DFT results

| Crystal | Space group | System | Functional | Remark | Result |
|---|---|---|---|---|---|
| Ca$_3$Ta$_2$O$_8$ | C2/m | constrained to the Ca$_3$V$_2$O$_8$ lattice | r2SCAN+D3(BJ)-ATM | - | lowest optical phonon at the zone centre (negative if imaginary) -126.6 cm⁻¹; mean electronic relative permittivity 3.627; long-wavelength refractive index (mean over directions) 1.905 |
| CaY$_2$Ag$_2$Au | I4mm | - | DFT-LDA | - | volume 22 Å³/atom |
| Mo$_3$Cu | Cmmm | - | DFT-LDA | - | calculated band gap 0.0 eV |
| ScTiN | P$\bar{6}$m2 | constrained to the ScZrN lattice | LDA (VWN) | doubtful: the average over energy may be far from the value at the Fermi level itself, and can even change the other way | density of states within about 0.2 eV of the Fermi level 0.682 states/eV per atom |
| MgGeN$_2$ (magnesium germanium nitride) | R$\bar{3}$m | (10$\bar{1}$0)-plane biaxial strain: +3%, cell clamped out of plane | HSE06+BSE | - | refractive index at 589 nm with excitons 2.610 |
| Ba2SrCdS4 | P2/m | - | WC | - | hole mass (harmonic mean over directions) 0.556 m_e |
| Rb$_2$GeF$_4$Br$_2$ | I4/mmm | +0.75% (100) biaxial strain | DFT (PBEsol) | - | lowest optical phonon at the zone centre (negative if imaginary) 33.02 cm⁻¹; mean electronic relative permittivity 2.357; long-wavelength refractive index (mean over directions) 1.535 |
| NiPdZn$_5$ | P4/mmm | - | DFT (r2SCAN) | - | calculated band gap 0.0 eV |